compound & space group & method & reflectance (450 nm) [%] & reflectance (550 nm) [%] & reflectance (633 nm) [%] & reflectance (650 nm) [%] \\
\hline
BaAg2Al3 & P6/mmm & DFT (r2SCAN) & 51 & 63 & 64 & 64 \\
orthorhombic PtAuZn$_{2}$ & #65 & DFT (r2SCAN) & 45 & 59 & 66 & 67 \\
orthorhombic SrCu$_{2}$In$_{5}$ & #71 & DFT (r2SCAN) & 67 & 73 & 74 & 73 \\
orthorhombic copper indium telluride & #31 & r²SCAN+rVV10 & 34 & 28 & 33 & 34 \\
monoclinic SrAuSbSe$_{3}$ & #11 & r²SCAN+rVV10 & 40 & 38 & 36 & 36 \\
orthorhombic ScTi$_{2}$Ru & #71 & DFT (r2SCAN) & 50 & 58 & 58 & 58 \\
orthorhombic Ag$_{7}$Au$_{5}$ & #25 & DFT (r2SCAN) & 46 & 91 & 95 & 95 \\
MgHfPd6 & P4/mmm & DFT (r2SCAN) & 69 & 59 & 52 & 50 \\
hexagonal Ba$_{2}$LaCu$_{6}$ & #191 & DFT (r2SCAN) & 49 & 46 & 55 & 57 \\
orthorhombic Y$_{3}$Pt$_{4}$Si$_{4}$ & #71 & DFT (r2SCAN) & 28 & 43 & 45 & 46 \\
AgAu2Zn4 & P21/m & DFT (r2SCAN) & 77 & 78 & 75 & 75 \\
tetragonal V$_{4}$Cr$_{3}$Rh & #123 & DFT (r2SCAN) & 61 & 56 & 56 & 57 \\